Compound, Space group, System, Method, Net magnetic moment [μB/atom]
Cs2SrMnBr6, P-3m1, "(10-10) surface, 6.7 Å film", r2SCAN+rVV10, 0.50